compound & symmetry & system & method & remark & result \\
\hline
4H-SiC & - & osmium replacing silicon, 4H polytype, charge +2, spin 1, on the quasi-cubic site of Si, about C3v symmetry, nucleus: C with 1 Os at 1.94 Å and 3 Si at 1.94 Å, 1.94 Å from the atom with the most spin & r²SCAN on HSE06 geometries & in a test radical the isotropic part was over 25% off the all-electron value & isotropic ¹³C hyperfine coupling a -3.48 MHz; axial ¹³C hyperfine coupling b (A∥ = a + 2b) -2.09 MHz \\
C & Fd-3m & W on C's site, charge -1, spin 1/2, about D2d symmetry, nucleus: C with 4 C at 1.54 to 1.56 Å, 2.96 Å from the atom with the most spin, mean of 4 alike & hybrid DFT (HSE06) & - & isotropic ¹³C hyperfine coupling a 2.65 MHz; axial ¹³C hyperfine coupling b (A∥ = a + 2b) 0.72 MHz; net spin on the atom (in its Voronoi cell) 0.005 electrons; net p spin on the atom (in its PAW sphere) -0.001 electrons \\